* La2CoPtO6 (P2_1/c, monoclinic), (010) facet, 11.6 Å thin film: HISS (remark: doubtful: it includes the strain energy of another functional's geometry) surface energy per unit area 1.73 J/m^2
* CrRh (Cmmm, orthorhombic), (100) facet, 8.6 Å thin film: r²SCAN surface energy per unit area 2.97 J/m^2
* spinel nickel orthogermanate, Se_Ge center, 1 in every 8 substituted: HSE substitution energy 5.60 eV
* SrCa2Zn2Ga7 (R-3m, rhombohedral): HSE E_form -0.37 eV atom⁻¹
* RhCo, (110) film, around 9 Å thick, {100} surface in the parent cubic setting, substitutional Al on the outermost Co sites: GGA-PBEsol magnetization M 0.53 μ_B/atom
* La2BiTe (R-3m, rhombohedral), (11-20) facet, 6.9 Å thin film: MACE-MPA-0 (machine-learned potential) surface energy per unit area 0.71 J/m^2
* CoWP2 (P6_3/mmc, hexagonal), (11-20) facet, 8.2 Å thin film: N12 surface energy per unit area 2.69 J/m^2
* TaNb2WSe8 (Imm2), neutral W-on-Nb antisite, 24-atom cell: r²SCAN+D3(BJ) mean radial displacement of the defect's first coordination shell (positive outward) -0.044 Å, greatest distance moved by any host atom 0.096 Å
* AsP (P21/m), sheet, 3 layers: rVV10 E_vac − E_CBM 4.57 eV
* Cs2H2SSe (P-1, triclinic): GGA-PBEsol (remark: doubtful) hole effective mass (harmonic mean over directions) 1.011 m_e
* Sc2AsSe (P4/mmm, tetragonal), neutral As_Se center, relative to the pure elements, supercell of 32 atoms: r²SCAN defect formation enthalpy ΔH_f 0.39 eV
* Ru2IrCo4 (R3m): r²SCAN mean density of states in a window of roughly ±0.2 eV centred on E_F 0.959 states/eV per atom, spin polarisation of the electronic states near the Fermi level -25.89 %, largest local magnetic moment (spin contribution) 2.044 μB
* Ni9Zn2Sb (P4/mmm, tetragonal), neutral V_Sb center, 48-atom supercell: GGA-PBEsol mean density of states in a window of roughly ±0.4 eV centred on E_F 1.202 states/eV per atom, spin polarisation of the electronic states near the Fermi level -32.48 %, net magnetic moment of the simulation cell (spin only) 11.69 μB, largest local magnetic moment (spin contribution) 0.427 μB
* Ga5N2Sb3 (Cm, monoclinic): r²SCAN E_form 0.00 eV atom⁻¹
* Mg3La2Pd2 (C2/m, monoclinic), (100) facet, 4.8 Å thin film: GGA-PBEsol work function φ 2.78 eV
* LaIrSbO6 (P312, trigonal): GGA-PBEsol mean density of states in a window of roughly ±0.2 eV centred on E_F 0.542 states/eV per atom, spin polarisation of the electronic states near the Fermi level -77.74 %, G_VRH 50.15 GPa, VRH-averaged elastic modulus E 134.8 GPa, elastic constant C11 243.8 GPa, elastic constant C12 139.7 GPa